DFT results

Within r2SCAN meta-GGA, La2Ru2Ir3B4 (space group Fmmm) is found to have a C11 of 391 GPa, a C12 of 121 GPa, a C13 of 119 GPa, a C22 of 309 GPa, a C23 of 157 GPa and a C33 of 358 GPa.
Within r2SCAN meta-GGA, Tl2Ag2MnO6 (space group C2/m) is found to have a Mn 3d PDOS per atom integrated over occupied states of 4.8, a centre of gravity of the occupied Mn 3d states with respect to the top of the valence band of -3.82 eV, an O 2p PDOS per atom integrated over occupied states of 4.9 and a centre of gravity of the occupied O 2p states with respect to the top of the valence band of -3.34 eV.
Within r2SCAN meta-GGA, B2 AuCd (space group Pm-3m) is found to have a G of 14.7 GPa, a modulus of elasticity of 42.2 GPa, a ν of 0.43, a density of 13.6 g/cm^3, a B of 107 GPa and a universal elastic anisotropy (A_U) of 46. In the lab, AuCd (trigonal, P31m) shows a density of 14.02 g/cm³ (298 K, X-ray density, X-ray diffraction).
Ba3In2Al2 (space group C2/m) was studied in r2SCAN meta-GGA, where its DOS at the Fermi level equals 0.53 per eV per atom.
Within r2SCAN meta-GGA, La5Ru2Pt2 (space group Cmce) is found to have a La 5d PDOS per atom integrated over occupied states of 2.1, a barycentre of the filled part of the La 5d band referenced to the Fermi energy of -2.22 eV, a La 4f PDOS per atom integrated over occupied states of 0.2, a barycentre of the filled part of the La 4f band referenced to the Fermi energy of -1.68 eV, a Ru 4d PDOS per atom integrated over occupied states of 7.5 and a barycentre of the filled part of the Ru 4d band referenced to the Fermi energy of -1.59 eV.
Within r²SCAN shifted to the HSE06 gap, GaAlP2 (space group P-4m2) is found to have a refractive index at 589 nm (E ⊥ c) of 3.07 and a RI at 589 nm (along c) of 3.08.
Within r2SCAN meta-GGA, SrPdGa2 (space group Cmcm) is found to have a mean atomic volume of 21.8 Å³/atom.
Within r2SCAN meta-GGA, Sc6NiSe2 (space group P-62m) is found to have a bandwidth of hyperbolic dispersion of 0.00 eV and an average imaginary part of the interband relative permittivity (800–2500 nm) of 30.